First-principles data

Calculations on Pb2TeO5 (C2/c, #15) with DFT (r2SCAN) yield a bulk modulus of 80 GPa.

Calculations on ScGaCr2O6 (R3, #146) with r²SCAN+U yield a bulk modulus of 221 GPa.

With DFT (r2SCAN), we obtain for Ta3CuAl2C (Fd-3m, #227) a bulk modulus of 207 GPa.

Calculations on FeCu3Al6 (P3m1, #156) with DFT (r2SCAN) yield a bulk modulus of 116 GPa.

With DFT (r2SCAN), we obtain for LaPtAl5 (P4/mmm, #123) a bulk modulus of 92 GPa.

Calculations on NdZnPO (R-3m) with DFT (r2SCAN) yield a bulk modulus of 104 GPa.

With DFT (r2SCAN), we obtain for CuTeF6 (C2/c) a bulk modulus of 31 GPa.

Calculations on Nd5O4(TeO3)2Cl3 (C2/m) with DFT (r2SCAN) yield a bulk modulus of 59 GPa.